Simulation summary

Calculations on a Si atom (in CH3Cl2Si; bonded to C and 2 Cl, and to O of the surface) of reacted SiMeCl3 (split into CH3Cl2Si (on Hf and O) and Cl (on Hf)) on HfO$_{2}$($\bar{1}$11) (monoclinic, hydroxylated, 2.3 terminal OH nm⁻² + 2.3 bridging OH nm⁻²) (0.76 nm⁻² coverage) with HSE06 ΔSCF on r2SCAN+rVV10 geometries (remark: not checked against measurements; other products may be lower) yield a core-level Si 2p3/2 binding-energy shift (relative to Si bonded to C and 3 Cl in gaseous SiMeCl3) of -1.62 eV.